With HSE06 hybrid DFT, we obtain for AgBiSe2 in R3m a computed lowest direct band-gap energy E_dir of 2.128 eV.